DFT results

Y2Mg2N3Cl in R-3m; HSE06; computed band-gap energy 2.2 eV
Cu2SnBr6 in C2/m, #12; HSE06; computed band-gap energy 1.2 eV